At the DFT (r2SCAN) level, Sc₃Mo₂Ge₄ in Pnma, orthorhombic shows a Ge 4p electron count per atom (filled states) of 3.0 and an E_F-referenced center of mass of the occupied Ge 4p partial DOS of -3.25 eV. According to r2SCAN+rVV10, MgCd2Se3 in Imm2 has a Cd 4d electron count per atom (filled states) of 10, a mean energy of the filled cadmium 4d states measured from the valence band edge of -7.64 eV, a Se 4p electron count per atom (filled states) of 5.3 and a mean energy of the filled selenium 4p states measured from the valence band edge of -1.80 eV. According to DFT (r2SCAN), MoGaAl₄ in P6₃22, hexagonal has a Mo 4d electron count per atom (filled states) of 5.7, an E_F-referenced center of mass of the occupied Mo 4d partial DOS of -2.14 eV, a Ga 4s electron count per atom (filled states) of 1.0, an E_F-referenced center of mass of the occupied Ga 4s partial DOS of -6.82 eV, a Ga 4p electron count per atom (filled states) of 2.2 and an E_F-referenced center of mass of the occupied Ga 4p partial DOS of -4.12 eV. According to r2SCAN+rVV10, Cs₂U₂PuTe₆ in C2/m, monoclinic has a Cs 5p electron count per atom (filled states) of 6.0, a mean energy of the filled cesium 5p states measured from the valence band edge of -9.26 eV, a U 6d electron count per atom (filled states) of 2.2, a U 5f electron count per atom (filled states) of 3.0, a mean energy of the filled uranium 5f states measured from the valence band edge of -0.56 eV and a Pu 6d electron count per atom (filled states) of 2.1. At the DFT (r2SCAN) level, Pd₃Pt₇ in C2/m, monoclinic shows a Pd 4d electron count per atom (filled states) of 9.2, an E_F-referenced center of mass of the occupied Pd 4d partial DOS of -2.84 eV, a Pt 5d electron count per atom (filled states) of 8.9 and an E_F-referenced center of mass of the occupied Pt 5d partial DOS of -3.28 eV. According to r2SCAN+rVV10, C₁₆H₁₅NO in P1, triclinic has a N 2p electron count per atom (filled states) of 3.3 and a mean energy of the filled nitrogen 2p states measured from the valence band edge of -4.98 eV. At the r2SCAN+U level, Ra₂Cu₃O₄Br₂ in I4/mmm, tetragonal shows a Cu 3d electron count per atom (filled states) of 9.2, a mean energy of the filled copper 3d states measured from the valence band edge of -4.38 eV, an O 2p electron count per atom (filled states) of 5.3, a mean energy of the filled oxygen 2p states measured from the valence band edge of -3.31 eV, a Br 4p electron count per atom (filled states) of 5.8 and a mean energy of the filled bromine 4p states measured from the valence band edge of -2.71 eV. According to r2SCAN+rVV10, ScSe in Cmcm, orthorhombic has a Sc 3d electron count per atom (filled states) of 2.0, an E_F-referenced center of mass of the occupied Sc 3d partial DOS of -2.66 eV, a Se 4p electron count per atom (filled states) of 4.7 and an E_F-referenced center of mass of the occupied Se 4p partial DOS of -4.42 eV.